DFT results

Within RPBE, grain boundary diffusion of Co in bcc Nb along the Σ3(111)[11̄0] symmetric tilt boundary (remark: the same calculation in r2SCAN missed its lab check; the interface's composition is only metastable; a lower structure of the clean boundary exists) is found to have an E_m(Co_Nb–V_Nb) along [11̄0] of 1.78 eV, an E_m(Co_Nb–V_Nb) along [112̄] of 1.80 eV, an activation energy for migration of the Co interstitial or interstitialcy along [11̄0] of 1.81 eV and an activation energy for migration of the Co interstitial or interstitialcy along [112̄] of 1.81 eV.